r2SCAN+rVV10 predicts that the reaction O-Ni(EtCp)* + H2O → O-Ni(OH)* + EtCpH (co-reactant's ligand exchange; following O-H* + Ni(EtCp)2 → O-Ni(EtCp)* + EtCpH; the grafted Ni is bonded to one O and one OH of the surface) on α-cristobalite SiO2(101) with 4.9 Q3 silanols (single Si-OH) per nm² (1.63 nm² simulation cell) (remark: not checked against measurements) has an adsorption energy prior to reaction, negative for binding of -0.85 eV, a reaction energy after desorption of the gaseous product, relative to the separated reactants of 0.90 eV, a reaction energy to the adsorbed product state, referenced to the separated reactants, before desorption of -0.03 eV and a desorption energy of the gas-phase product of 0.93 eV.
HSE06-D3(BJ)//r2SCAN+rVV10 gives the etch step (*Ge)2(*GeF)GeF + F2(g) → (*Ge)(*GeF)GeF2 + *GeF (F2 breaking the Ge-Ge back bond) on F/Ge(100)-(2×1) with F-Ge-Ge-F dimers (lateral cell size: 1.28 nm²) (remark: not checked against measurements) a pre-reaction adsorption energy (negative = favorable) of -0.04 eV and a product energy relative to the separated reactants of -5.47 eV.
rev-vdW-DF2//r2SCAN+rVV10 gives the reaction AlCl3(g) → AlCl2* + Cl* (dissociative adsorption; AlCl2 goes to the N atom and Cl to the Ga atom) at two top atoms that face each other across a trough (bare Ga and bare N) on unpassivated clean GaN(10-10) surface (1.32 nm² simulation cell) (remark: not checked against measurements) an adsorption energy prior to reaction, negative for binding of -3.05 eV and a reaction energy from separated reactants to product of -2.95 eV.
HSE06-D3(BJ)//r2SCAN+rVV10 with a CCSD(T) cluster correction predicts that the reaction N-H* + Si3H8 → N-SiH2(SiH3)* + SiH4 (first ligand exchange) on β-Si3N4(0001) slab with 6.0 NH2 and 6.0 NH surface sites per nm² (computational cell spanning 1.50 nm^2) (remark: not checked against measurements) has an adsorption energy prior to reaction (negative values indicate binding) of -0.58 eV, a ΔE from infinitely separated reactants to infinitely separated products of -0.85 eV, a ΔE_rxn from separated reactants to products still adsorbed on the surface of -1.11 eV and an E_des of the gas-phase product of 0.26 eV.
rev-vdW-DF2//r2SCAN+rVV10 predicts that the etch step (*Si)3SiBr + HCl(g) → (*Si)2SiBrCl + *SiH (HCl breaking the Si-Si back bond) on slab of Si(111) whose top-layer atoms are each capped with one Br (lateral cell size: 1.15 nm²) (remark: not checked against measurements) has a pre-reaction adsorption energy (negative = favorable) of -0.18 eV and a product energy relative to the separated reactants of 1.87 eV.
ωB97M-V//r2SCAN+rVV10 gives the etch step *InCl + HCl(g) → *InCl-Cl + H (on 1 P), where Cl is shared with In (HCl splitting its H-Cl bond; once the site has reacted with 1 HCl) on bare InP(110) (1.47 nm² cell) (remark: not checked against measurements) a pre-reaction adsorption energy, negative for a bound state of -0.67 eV.
HSE06-D3(BJ)//r2SCAN+rVV10 gives the reaction O-H* + InMe2(dmp) → O-InMe2* + NMe2Pr (first ligand exchange; dmp = 3-dimethylaminopropyl) on hydroxylated bixbyite In2O3(111) surface with a bridging OH density of 3.4 nm⁻² (1.78 nm² simulation cell) (remark: not checked against measurements; a bond of the adsorbed molecule has already changed) an adsorption energy prior to reaction, negative for binding of -1.34 eV.
RPBE//r2SCAN+rVV10 gives the reaction O-H* + Ge2H6 → O-GeH3* + GeH4 (first ligand exchange; GeH3 = germyl) on monoclinic HfO2(-111) hydroxylated to 2.3 terminal OH/nm² and 2.3 bridging OH/nm² (computational cell spanning 1.31 nm^2) (remark: not checked against measurements) an adsorption energy prior to reaction (negative values indicate binding) of 0.26 eV, a ΔE from infinitely separated reactants to infinitely separated products of 0.35 eV, a ΔE_rxn from separated reactants to products still adsorbed on the surface of 0.59 eV and an E_des of the gas-phase product of -0.24 eV.
r2SCAN+rVV10 gives the reaction SiH3CH3(g) + H* → SiH2CH3* + H2(g) (exchange with a surface group; the two bonds swap partners) at a surface Sn atom next to Ge on H-passivated Ge(001)-(2×1) (2.56 nm² simulation cell) (remark: not checked against measurements) an adsorption energy prior to reaction, negative for binding of -0.25 eV, a reaction energy after desorption of the gaseous product, relative to the separated reactants of -0.40 eV, a reaction energy to the adsorbed product state, referenced to the separated reactants, before desorption of -0.41 eV and a desorption energy of the gas-phase product of 0.01 eV.
RPBE//r2SCAN+rVV10 gives the ligand transfer F* + Sn(acac)2 → acac* + SnF(acac), which hands acac to a top Ga atom (originally bonded to 5 F) on amorphous GaF3 (in-plane supercell area: 1.39 nm2) (remark: not checked against measurements; one site of one small amorphous model) a pre-reaction adsorption energy, negative for a bound state of -0.55 eV, a ΔE_r from isolated reactants to desorbed products of -0.89 eV, a reaction energy to the adsorbed products, referenced to the separated reactants, excluding desorption of -0.52 eV and a desorption energy of the volatile product of -0.37 eV.
rev-vdW-DF2//r2SCAN+rVV10 gives the etch step CH3F(g) → CH3 (on 1 O) + F (on 1 Al) (CH3F breaking its C-F bond) on bare α-Al2O3(1-102) (1.22 nm² cell) (remark: not checked against measurements) a pre-reaction adsorption energy (negative = favorable) of -0.77 eV and a product energy relative to the separated reactants of -1.55 eV.
RPBE//r2SCAN+rVV10 predicts that the ligand transfer O* + SOF2 → O-SOF* + F*, which hands F to a top Zn atom (originally bonded to 3 O) on clean w-ZnO(10-10) (in-plane supercell area: 1.34 nm2) (remark: not checked against measurements) has a pre-reaction adsorption energy, negative for a bound state of -0.15 eV and a reaction energy relative to the separated reactants of -1.24 eV.
HSE06-D3(BJ)//r2SCAN+rVV10 gives the etch step (*Ge)(*GeCl)(*Si)SiCl + H(g) → Si-H-Ge, with the radical bridging the two atoms whose bond has parted (H• breaking the Si-Ge back bond, from the Si side) on Si0.5Ge0.5(100)-(2×1) slab with every dimer atom bonded to a single Cl (in-plane supercell area: 1.22 nm2) (remark: not checked against measurements; one random arrangement of the alloy) a pre-reaction adsorption energy, negative for a bound state of -0.02 eV.